Simulation summary

Within MACE-MPA-0 (machine-learned potential), CrNi5 [P-62m] is found to have a Voigt–Reuss–Hill shear modulus of 92.77 GPa, a polycrystalline Young's modulus (Hill) of 241.4 GPa, an elastic modulus C11 of 354.0 GPa, an elastic modulus C12 of 156.9 GPa, an elastic modulus C13 of 109.6 GPa and an elastic modulus C33 of 363.8 GPa.